First-principles data

## CuBa2O2Cl [No. 166], uniaxial strain ∥ [0001]: +0.5%
GLLB-SC results
calculated band gap: 5.04 eV

## Pt2Ti2GeSi [No. 115], shear strain of +2.25% between the [001] and [110] directions
PET-OMAD-S (machine-learned potential) results
energy difference ΔE with respect to the unstrained lattice: 2.305 meV per atom
shear stress component: 1.912 GPa

## θ-tantalum(III) nitride [No. 187]
SCAN results
formation energy from the elements: -1.29 eV per atom
experiment: TaN (hexagonal): formation enthalpy = -251 kJ/mol, or -1.3 eV/atom (298 K)

## tungsten titanium carbide (WTiC) [No. 65]
PBEsol results
atomic volume: 12.5 Å³/atom

## copper lanthanum aluminum oxide (Cu3La2AlO6) [No. 12]
SevenNet-l3i5 (machine-learned potential) results
formation energy from the elements: -2.15 eV per atom

## Cd4S3Se [P-43m]
r2SCAN results
atomic volume: 26.1 Å³/atom

## AgTi3 [I4/mmm]
PBEsol results
density ρ: 6.350 g/cm3
mean NN distance: 2.779 Å
lattice constant a: 3.930 Å
cell length c: 8.516 Å
avg. NN distance at the Ti site (12 neighbors): 2.858 Å

## SnPb3Te4 [Pm-3m]
HSE06 results
remark: doubtful: it includes the strain energy of another functional's geometry
mixing energy relative to PbTe and SnTe in the Fm-3m structure: 5.695 meV per atom